GGA-PBEsol predicts that PtTe (P6<sub>3</sub>/mmc) has a DOS within ~0.4 eV of E<sub>F</sub> of 0.539 states/eV per atom.

mBEEF gives Mg<sub>2</sub>Pt<sub>5</sub>Cu (I4/mmm) a DOS within ~0.4 eV of E<sub>F</sub> of 0.578 states/eV per atom.

vdW-DF3-opt1 gives neutral indium on the lanthanum site in La<sub>2</sub>Zn<sub>3</sub>InAl<sub>4</sub> (P-4m2) (simulation box of 30 atoms) a DOS within ~0.4 eV of E<sub>F</sub> of 0.333 states/eV per atom.

r²SCAN predicts that a neutral Cu vacancy in Sc4Cu2ZnAl (R-3m) (32-atom cell) has a DOS within ~0.4 eV of E<sub>F</sub> of 0.768 states/eV per atom.

LDA+SOC predicts that a gold atom occupying a palladium lattice site in Ta<sub>3</sub>Pd<sub>2</sub> (I4/mmm) (25% Au-doped) has a DOS within ~0.4 eV of E<sub>F</sub> of 0.734 states/eV per atom.

BEEF-vdW gives Ag2SnGeTe4 (Fmm2) a DOS within ~0.4 eV of E<sub>F</sub> of 0.200 states/eV per atom.

HSE predicts that a neutral vacant tungsten site in W<sub>3</sub>Ag (Pm-3m) (simulation box of 32 atoms) has a DOS within ~0.4 eV of E<sub>F</sub> of 0.471 states/eV per atom.

GGA-PBEsol predicts that Hf3RhCo2 (P4/mmm) has a DOS within ~0.4 eV of E<sub>F</sub> of 0.945 states/eV per atom, a spin polarisation in the vicinity of the Fermi level of -4.71 % and a maximum spin magnetic moment on a single atom of 0.484 Bohr magnetons.

DFT-LDA predicts that Y<sub>3</sub>Al<sub>2</sub>S<sub>6</sub> (C2/m) has a DOS within ~0.4 eV of E<sub>F</sub> of 0.498 states/eV per atom.

HISS gives an aluminum atom occupying a silicon lattice site (6-fold site) in SrAu<sub>3</sub>Si<sub>2</sub> (P-1) (1-in-8 replacement) a DOS within ~0.4 eV of E<sub>F</sub> of 0.290 states/eV per atom.

GGA-PBEsol gives YRuGa<sub>5</sub> (P4/mmm) a DOS within ~0.4 eV of E<sub>F</sub> of 0.335 states/eV per atom.

GGA-PBEsol predicts that the neutral palladium self-interstitial in SrPd<sub>2</sub>SiAs (I4mm) (simulation box of 25 atoms) has a DOS within ~0.4 eV of E<sub>F</sub> of 0.454 states/eV per atom.